Task: estimate the v2-sregTM result for a (110) slab of Co2ZnGe (space group P4/mmm) (thickness t = 4.0 Å).
Answer: magnetic moment 0.63 μB per atom

Q: What does HSE06 give for the (110) surface of GaGe2Sb (space group I-42d) (6.3 Å film) (remark: doubtful: it includes the strain energy of another functional's geometry)?
A: The γ_surf is 0.73 J m-2.

Q: What does PET-MAD-S 1.6 (machine-learned potential) give for AgAu3Hg4SeS3 (space group P1)?
A: The Hill-averaged shear modulus GH is 5.50 GPa, the Hill-averaged Young's modulus is 15.51 GPa, the highest zone-center phonon frequency of the computed cell is 334.2 cm-1, the E_mix (ref. AgAu3Hg4S4 and AgAu3Hg4Se4, both P-1) is 1.407 meV per atom, the Poisson's ratio (Hill) is 0.411 and the polycrystalline longitudinal sound velocity is 1.994 km s⁻¹.

Q: What does r2SCAN give for the (101) surface of CaNiAgGe (space group P4/nmm) (11.0 Å film)?
A: The E_vac − EF is 3.44 eV.

Q: What does PBEsol give for the (11-20) surface of Pd2Cu7 (space group P-31m) (6.8 Å film)?
A: The E_vac − EF is 4.81 eV.

Q: What does MVS give for the (110) surface of TiNbMnRu (space group P4mm) (19.3 Å film)?
A: The E_vac − EF is 4.58 eV.

Task: estimate the r2SCAN result for the (001) surface of Ru5PdGa6 (space group Immm) (12.7 Å film).
Answer: γ_surf 1.91 J m-2

Task: estimate the HSE06 result for a (110) slab of V3GaC (space group Cmcm) (thickness t = 5.7 Å) (remark: doubtful: it includes the strain energy of another functional's geometry).
Answer: γ_surf 2.94 J m-2

Task: estimate the MACE-MPA-0 (machine-learned potential) result for Zn substituting for Cu (Zn_{Cu}) in CuAlSe2 (space group P4_2/m) (site fraction 1/8) (remark: doubtful: the cell's symmetry or starting geometry may have kept it from a lower structure).
Answer: ΔE_sub 0.05 eV

Q: What does PBEsol give for a (311) slab of face-centered cubic Pd (thickness t = 3.5 Å)?
A: The N(E) within ~0.2 eV of EF is 2.041 states/eV per atom.

Task: estimate the HSE06 result for Ti4CoNiAl5 (space group Pm).
Answer: calculated band gap 0.00 eV

Task: estimate the HSE06 result for Pb2Sn4ZnHgSe8 (space group C2/m) (remark: doubtful: it includes the strain energy of another functional's geometry).
Answer: formation energy -0.39 eV atom⁻¹

Task: estimate the PBEsol+DMFT result for S substituting for N (S_{N}) in CrMo2CN2 (space group P-6m2) (site fraction 1/8).
Answer: largest persistent d-electron local moment in the paramagnet 2.966 Bohr magnetons and maximum equal-time d-shell moment 3.340 Bohr magnetons

Task: estimate the PBEsol result for As substituting for O (As_{O}) in BeO (space group P4_2/mnm) (site fraction 1/16).
Answer: calculated widest gap in the density of states around EF 3.173 eV and calculated highest occupied to lowest unoccupied eigenvalue gap 0.454 eV
In the lab, undoped BeO (P63mc) shows a band gap of 10.5 eV (300 K, average over anisotropy).

Task: estimate the MACE-MPA-0 (machine-learned potential) result for GaO (space group Immm).
Answer: Hill-averaged shear modulus GH 44.02 GPa, Hill-averaged Young's modulus 113.5 GPa, Poisson's ratio (Hill) 0.289, polycrystalline longitudinal sound velocity 5.306 km s⁻¹, polycrystalline transverse sound velocity 2.890 km s⁻¹ and Debye temperature from elastic constants 403.1 K

Task: estimate the r2SCAN result for a (10-10) slab of FeB2 (space group P6_3/mmc) (thickness t = 7.2 Å) (remark: doubtful).
Answer: E_vac − EF 4.31 eV